DFT results

Formula & Symmetry & Case & Theory & Remark & Result \\
\hline
monoclinic HfO2(001) between TaC(001) electrodes & - & O atom (bonded to 2 Hf at 1.92 to 1.96 Å with an angle of 110°; 2.4 Å into the monoclinic HfO2(001) from the electrode's outer plane) in a stack & r2SCAN & one small model of the interface & ground-state Bader charge of O -1.27 e; change in the atom's electron count on creating its core hole, for bands within about 1 eV of the Fermi level 0.00 \\
a-GaZnO (Ga:Zn = 1:2) & - & O atom (bonded to 1 Ga and 3 Zn; 3.70 Å from the defect) at interstitial H (charge -1; as H on metal; nearest metals Zn at 1.6 Å, Zn at 1.8 Å, Ga at 2.8 Å, Ga at 2.9 Å and Ga at 3.1 Å) & LAK on r²SCAN geometries & such values missed their lab check; a learned potential made the glass; usually not the lowest form at this charge & NQCC C_Q for ¹⁷O -3.73 MHz \\
bcc W(110) roughened by 0.75 monolayer of its own atoms on random lattice sites & - & arithmetic mean, n = 2 samples, simulation cell 114 Å² in area & PBEsol + SOC + Boltzmann transport & the same calculation in r2SCAN missed its lab check & fraction of drift momentum lost in surface scattering, 1 - p (0 if specular) 0.658; one surface's contribution to (ρ − ρ$_0$)d in a thick film, averaged over all current directions 10.37 μΩ cm nm; thickness-normalized surface resistivity contribution, Δρ·t per surface, thick film, [001] current direction 12.33 μΩ cm nm; thickness-normalized surface resistivity contribution, Δρ·t per surface, thick film, [1$\bar{1}$0] current direction 8.40 μΩ cm nm \\
the aqueous cleavage of the Si-N bond of Si(NH2)3-NH2 (a cluster model of silicon nitride) by water (helped by H2SO4) & - & 3 further explicit waters, etchant at 1 mol/L, its parts already together, associative path & PBE0-D3(BJ)/SMD//B3LYP-D4 & this method missed its lab check; the change with temperature is unreliable; ωB97M-V's Si-N barriers are far below those from measured etch rates & log10 of the pseudo-first-order Eyring rate constant per bond in s⁻¹ at 80 °C and 1 mol/L preassociated etchant 6.2; log10 of the pseudo-first-order Eyring rate constant per bond in s⁻¹ at 160 °C and 1 mol/L preassociated etchant 7.6 \\
Pb2ZrTiO6 & R3m & interstitial Cu & HSE06 & a lower state may be missing; this method missed its lab check on levels & 0–0 transition energy for electron capture starting from charge state +2 1.99 eV; Franck–Condon shift for electron capture at charge +2 1.19 eV; mean phonon energy E$_{ph}$ for capture of an electron by the +2 charge state 60 meV; classical barrier for nonradiative electron capture in the +2 charge state 0.13 eV; emission peak energy for radiative electron capture in charge state +2 0.79 eV; luminescence band width at room temperature for capture of an electron by the defect with charge +2 0.69 eV \\
K2SnBi & Pbcm & r2SCAN structure, axes c < a < b & r²SCAN + SOC & without dispersion, so weakly bound layers or chains may lie too far apart & ballistic conductance per unit area across the (111) plane 0.0936 ×10¹⁵ S/m² \\
an isolated pair of neutral Be and Al atoms & - & lowest electronic state found, relative to the separate atoms & scalar-relativistic ωB97M-V & not checked against measurements & interaction potential at an internuclear distance of 0.25 Å 858.3 eV; interaction potential at an internuclear distance of 0.3 Å 613.7 eV; interaction potential at an internuclear distance of 0.35 Å 447.2 eV; interaction potential at an internuclear distance of 0.4 Å 329.2 eV; interaction potential at an internuclear distance of 0.45 Å 244.5 eV; interaction potential at an internuclear distance of 0.5 Å 183.7 eV \\
reaction Ta((CH3)3CN)(N(CH3)2)3(NH2)* → Ta((CH3)3CN)(N(CH3)2)2(NH2)* + N(CH3)2* on N-terminated ε-TaN(10-11) & - & - & r²SCAN+rVV10//rev-vdW-DF2 & this method puts whole depositions too far uphill & ΔE$_r$ (each adsorbed species calculated separately) -1.67 eV \\
clean ruthenium (0001) surface & - & reaction [C6H15O3Si]* + Hf(MeCp)2Me(OMe) → Me* + [C6H15O3Si]Hf(MeCp)2(OMe)* (Hf(MeCp)2Me(OMe) = methoxo(methyl)bis(methylcyclopentadienyl)hafnium) at a full inhibitor layer of trimethoxy(propyl)silane (bound by Si(nPr)(OMe)3 → SiC6H15O3* + ½ H2; 1.9 per nm²), A = 1.57 nm², P = 10 Pa & transition-state theory on rev-vdW-DF2//r²SCAN+rVV10 & not checked against measurements; the product can fall back, so it assumes a further step that takes 1 s; with estimated vibrations & log10 of the net rate per site in s⁻¹ at 150 °C, for this reaction in the absence of competing ones -22.0; log10 of the net rate per site in s⁻¹ at 250 °C, for this reaction in the absence of competing ones -19.3; log10 of the net rate per site in s⁻¹ at 350 °C, for this reaction in the absence of competing ones -18.9 \\
decomposition of adsorbed CH$_3$OH to adsorbed CH$_3$O and adsorbed H on the silicon-terminated (10$\bar{1}$1) face of hexagonal MoSi$_2$ & - & - & rev-vdW-DF2 & - & breaking O-H bond distance at the TS 1.32 Å; magnitude of the imaginary frequency at the transition state in the rigid-slab approximation 1226 cm^-1; q$_{Bader}$(ads) at the TS -0.56 e; zero-point vibrational energy correction to the forward reaction barrier -0.18 eV \\
tetragonal (P42/nmc) ZrO2 with Si on 6.25% of the cation sites, with the dopants filling adjacent cation planes in turn, normal to the polar phase's b axis & - & stress-free, Zr30Si2O64 cell & HSE06 & the same calculation in r2SCAN+rVV10 missed its lab check & ε$_r$^S (static, mean) 38.0; ε$_{min}$^S (static, smallest principal value) 22.5; intermediate principal static κ at fixed strain 40.9; maximum principal value of the clamped static dielectric tensor (constant strain) 50.6 \\
(2×2) phase of fcc-site O on Ir(111) at 1/4 ML coverage & - & I atom (bonded to Hf, and to 3 Ir of the surface) of intact adsorbed HfI4, surface concentration Γ = 0.98 nm⁻² & r²SCAN ΔSCF on r²SCAN+rVV10 geometries & its lab check passed, but had no case like this; partly dissociated, with a bond stretched by over 18%; at best metastable, as a reacted form is lower; a bond of the surface opens & I 3d5/2 core-level binding energy (CLBE, Fermi-level reference, aligned to one measured peak) 619.68 eV \\
InGaZnO$_4$ (amorphous, quench rate = 3 K/ps) & - & Ga atom (bonded to 6 O; 3.91 Å from the defect) at an O vacancy (charge +2; the missing O was bonded to 1 In, 1 Ga and 1 Zn; nearest metals Ga at 2.2 Å, In at 2.3 Å, Zn at 2.3 Å, Zn at 2.7 Å and Zn at 3.2 Å) & r2SCAN & not checked against measurements; a learned potential made the glass; without the cell's charged background, about 0.2 eV higher per unit of positive charge; with the core hole its sign may differ & initial-state Ga 1s core-level binding energy shift relative to the Ga average in the defect-free film 0.16 eV; initial-state contribution to the Ga 1s binding energy shift, referenced to the same atom with no defect present 0.06 eV \\
low quartz (SiO$_2$) & - & H–Ga defect pair (H$_\text{i}$–Ga$_\text{Si}$), charge -1, spin 1/2, about C1 symmetry, nucleus: O with 1 Si at 1.57 Å and 1 Ga at 1.82 Å, 1.82 Å from the atom with the most spin & HSE06 & this charge is never the stable one & p-orbital spin population in the atom's PAW sphere 0.048 electrons \\
clean (100) surface of germanium with p(2×2) ordering of buckled dimers & - & C atom (in C9H24HfN3; bonded to 3 H and C; C-C 1.52 Å) of the adsorbed product of the step Hf(NEtMe)4 → Hf(NEtMe)3* + NEtMe*, surface concentration Γ = 0.78 nm⁻² & r²SCAN+rVV10 & the product may have lower forms & smallest bonded C–H distance 1.09 Å; largest bonded C–H distance 1.10 Å; Δz above the uppermost heavy atom of the adsorbate-free surface 3.9 Å \\
O interstitial in amorphous In-Zn-O (In:Zn = 1:5) & - & at a site where it rests at charge 0 as a peroxide ion, with O bonded to In at 2.13 Å, In at 2.44 Å, and O bonded to Zn at 1.97 Å, Zn at 2.07 Å, In at 2.22 Å, Fermi level at the conduction band minimum, against ½O2 & HISS & a learned potential made the glass; not checked against measurements, and a related check on crystals missed; one site in one model & ΔE$_f$ (charge 0) 0.72 eV; ΔE$_f$ (charge -2) -2.16 eV \\
Be$_{12}$Nb & I4/mmm & structure optimized with r2SCAN & HSE06 + Boltzmann transport with a constant relaxation time & the same calculation in r2SCAN missed its lab check on Hall coefficients for a constant mean free path & ordinary Hall effect (OHE) coefficient in a weak a-axis magnetic field at 295 K (negative for electrons) 4.78 ×10⁻¹⁰ m³/C; ordinary weak-field Hall coefficient at 295 K with the field along the c axis (negative for electron-like carriers) 9.12 ×10⁻¹⁰ m³/C; direction-averaged ordinary low-field Hall coefficient R$_H$ at 295 K (negative for electrons) 6.22 ×10⁻¹⁰ m³/C \\
aqueous conversion of [Zn(C4H4O6)(OH)(H2O)3]⁻ (distorted trigonal bipyramidal, singlet, ligand bound by 1 carboxyl O, protonated at alcohol O ×2) to [Zn(C4H4O6)(OH)(H2O)2]⁻ (trigonal bipyramidal, singlet, ligand bound by 1 alcohol OH and 1 carboxyl O, protonated at alcohol O and coordinated alcohol O) & - & balanced by liquid water; ligand, in any protonation state: L-tartrate & ωB97M-V/SMD//B3LYP-D4 with no outer waters & not checked against measurements & standard Gibbs free energy change at 25 °C -8.9 kJ mol⁻¹ \\
surface reaction BH(ads) → B(ads) + H(ads) on Rh(111) & - & - & harmonic transition-state theory on r²SCAN+rVV10//rev-vdW-DF2 & the same calculation in rev-vdW-DF2 missed its lab check on barriers; the slab's lower magnetic state isn't used & log10(k$_1$/s⁻¹), forward step, T = 200 °C 9.4; log10(k$_1$/s⁻¹), forward step, T = 300 °C 10.0; log10(k$_1$/s⁻¹), forward step, T = 400 °C 10.5; log10 of the reverse rate constant in s⁻¹ at 300 °C, per site at unit coverages 10.2 \\
wurtzite AlN with In on 16.7% of the cation sites and Y on 16.7% of the cation sites & - & stress-free, one quasi-random Al32In8Y8N48 cell & r²SCAN+rVV10 & - & (Z*$_{11}$ + Z*$_{22}$)/2 of Al, mean, with axis 3 along c 2.60 e; Z*$_{33}$(Al), mean, with axis 3 along c 2.71 e; (Z*$_{11}$ + Z*$_{22}$)/2 of In, mean, with axis 3 along c 2.68 e; Z*$_{33}$(In), mean, with axis 3 along c 2.92 e; (Z*$_{11}$ + Z*$_{22}$)/2 of Y, mean, with axis 3 along c 3.18 e; Z*$_{33}$(Y), mean, with axis 3 along c 3.32 e \\
aqueous [Ru(C$_{10}$H$_8$N$_2$)(H$_2$O)$_4$]³⁺ ion & - & octahedral, doublet, ligand bound by 2 ring N; ligand, in any protonation state: 2,2′-bipyridine & ωB97M-V/SMD//B3LYP-D4 with 12 explicit outer waters & - & summed IAO partial charge of the outer waters 0.70 e \\
Si$_2$CN$_4$ & Aea2 & interstitial F, chemical potentials referenced to the elemental phases & HSE06 & a lower state may be missing; not checked against measurements & E$_{form}$ (E$_F$ at midgap) -2.06 eV; q minimizing the formation energy E$_f$(q) at E$_F$ = E$_g$/2 above the VBM -1 e; formation energy in the -1 charge state with the Fermi level at the valence band maximum 0.85 eV \\
clean β-Si$_3$N$_4$(0001) surface & - & surface N atom (bonded to H and 2 Si; 0.4 Å below the adsorbate-free surface's top heavy atom) beside reacted SiMe3(NMe2) (split into C4H11NSi (on N and Si), H (on N) and CH3 (on Si)), surface concentration Γ = 0.67 nm⁻² & r²SCAN ΔSCF on r²SCAN+rVV10 geometries & its lab check passed, but had no case like this; the surface is metastable, as it has a lower form; other products may be lower & BE(N 1s) relative to E$_{vac}$ of the surface prior to adsorption (single-line experimental calibration) 403.74 eV; E$_B$(N 1s) − E$_B$(substrate N 1s) 1.11 eV; N 1s core-level shift excluding final-state screening, relative to the same line of the substrate 0.64 eV; ΔBE_final(N 1s) vs. substrate peak 0.47 eV \\
Mg & Im$\bar{3}$m & monocrystalline with (111) top facet, current flow in the plane of that facet and normal to [10$\bar{1}$], zero surface specularity & r²SCAN + a Boltzmann size-effect model & not checked against measurements; the phonons aren't converged; the lattice has imaginary phonons at 295 K in one or more functionals & resistivity of a 5 nm wide square wire at 295 K 24.8 μΩ·cm; resistivity of a 10 nm wide square wire at 295 K 15.3 μΩ·cm; resistivity of a 20 nm wide square wire at 295 K 10.5 μΩ·cm \\